Simulation summary

- Cs2ThIBr5 [I4mm]: r2SCAN+rVV10 occupation n_5p per Cs atom 6.0, DOS-weighted average of E − E_VBM over occupied Cs 5p states -7.03 eV, occupation n_6d per Th atom 2.2, occupation n_5f per Th atom 0.7, DOS-weighted average of E − E_VBM over occupied Th 5f states -1.01 eV, occupation n_5p per I atom 5.4